| Formula | Space group | System | Method | Remark | Result | experiment |
|---|---|---|---|---|---|---|
| RbBiSTe | R3m | - | LDA | - | average volume per atom 32 Å³/atom | - |
| MnCdAl2 | I4/mmm | on the lattice of MnGaAl2 | r2SCAN | - | calculated bandgap 0.0 eV | - |
| InGaO3 | P61 | - | r2SCAN | - | electron effective mass 0.33 mₑ | - |
| CoAu7 | I4/mmm | - | EAM (force field) | doubtful | average volume per atom 16 Å³/atom | - |
| Mg4CeNdSi4 | I4/mmm | - | HISS | - | magnetic moment per atom 0.5 μB/atom | - |
| SnIr3O8 | Immm | - | PBEsol | - | average volume per atom 11 Å³/atom | - |
| In4B2P5Sb | P3m1 | - | r2SCAN | - | average volume per atom 22 Å³/atom | - |
| WRu3FeSi5 | P4mm | - | MACE-MPA-0 (machine-learned potential) | - | shear modulus (VRH average) 92.65 GPa; Young's modulus (Voigt–Reuss–Hill average) 251.0 GPa; elastic stiffness coefficient c11 422.8 GPa; elastic stiffness coefficient c12 205.4 GPa; elastic stiffness coefficient c13 207.0 GPa; elastic stiffness coefficient c33 508.9 GPa | - |
| Cu2GeSeTe2 | Cmc21 | - | PBEsol | - | E_form -0.1 eV/atom | - |
| Pr2O2S | P-3m1 | +1.5% biaxial strain in the (11-20) plane, other dimensions held | PBEsol | - | density of states within about 0.2 eV of the Fermi energy 2.397 states/eV per atom; spin polarisation near the Fermi level 100 %; largest on-site spin moment 1.861 μ_B; strain energy Es 2.678 meV per atom; mean in-plane stress (negative in compression) 3.145 GPa | - |
| C3H6CrN2O6 | P21/m | at p = 2 GPa | rVV10 | without LO-TO splitting | top zone-centre optical mode 3471 cm-1 | - |
| Pt4Cu5Al3 | P3m1 | - | r2SCAN+rVV10 | doubtful: it includes the strain energy of another functional's geometry | E_form -0.5 eV/atom | - |
| Sr2HfPtO6 | C2/m | - | HSE06 | - | calculated bandgap 3.5 eV | - |
| TiCoSi | P-62m | - | PBEsol | - | density of states within about 0.2 eV of the Fermi energy 0.720 states/eV per atom | - |
| Gd2Mn2O7 | C2/m | - | r2SCAN | - | average volume per atom 15 Å³/atom | - |
| SrVF6 | R-3m | - | SevenNet-l3i5 (machine-learned potential) | without LO-TO splitting | top zone-centre optical mode 572 cm-1 | - |
| C4H8CuN2O4 | P21/c | at p = 2 GPa | r2SCAN+D3(BJ) | - | magnetic moment per atom 0.1 μB/atom | - |
| NbAuMg | P63/mmc | - | MS1 | - | density of states within about 0.2 eV of the Fermi energy 0.772 states/eV per atom | - |
| MnPt2Ga | Fm-3m | - | OFR2 | - | average volume per atom 15 Å³/atom | - |
| Rh2Sn3Pb | Fmm2 | - | optB86b-vdW | - | density of states within about 0.2 eV of the Fermi energy 0.435 states/eV per atom | - |
| HfNi2Al5 | I4/mmm | - | BLYP | - | density of states within about 0.2 eV of the Fermi energy 0.325 states/eV per atom | - |
| K3Rb3H4Cl2 | C2 | - | PET-MAD-S 1.6 (machine-learned potential) | - | average volume per atom 28 Å³/atom | - |
| HgGeSe | Pmn21 | (001)-plane biaxial strain: +3.6% | LDA | - | mean in-plane stress (negative in compression) 2.387 GPa | - |
| Fr4Mg2Se3S | Cm | - | PBEsol | - | electron effective mass 0.21 mₑ | - |
| Sc4RuCo | P4/mmm | (001)-plane biaxial strain: +1.5%, cell clamped out of plane | PBEsol | - | mean distance to the closest neighbouring atom 2.711 angstrom; shortest Ru–neighbor distance in the first coordination shell 2.725 angstrom; first-shell Ru bond distance (max.) 2.725 angstrom | - |
| cubic Laves phase NbCo2 | - | - | HSE06 | - | calculated bandgap 0.0 eV | band gap 0 eV (MgCu2 type, a metal, no gap) |
| C2H12F6N6Ti | C2/m | -1.2% biaxial strain in the (001) plane | r2SCAN-L | - | calculated bandgap 2.9 eV | - |
| C9H5N | P-1 | at p = 1.5 GPa | DSH | doubtful: the k-mesh, or the interpolation on it, may be too coarse | calculated minimum vertical band gap 4.708 eV | - |
| B4SbAsP2 | Pm | - | r2SCAN | - | calculated bandgap 0.5 eV | - |
| SiO2 | P1 | +1% uniaxial strain along [100] | GLLB-SC | - | electron effective mass 0.64 mₑ | SiO2 (amorphous): electron mass 0.5 m_e (film, tunnelling effective mass, thermally grown thin oxide, Fowler-Nordheim tunnelling) |
| Ba4SnGe3O12 | P1 | - | PBEsol | - | harmonic mean of the directional hole effective masses 2.788 mₑ | - |
| MoTlCl6 | Fm-3m | - | r2SCAN | - | E_form -1.0 eV/atom | - |